Q: What does rev-vdW-DF2 give for the Rh adatom on P/Rh(111) at a precoverage of 6.0 P per nm² (supercell area of 1.01 nm²) (remark: the surface itself rearranges)?
A: The closest Rh(ads)–P(surf) contact is 2.32 angstrom and the shortest rhodium-rhodium bond from adsorbate to surface is 2.67 angstrom.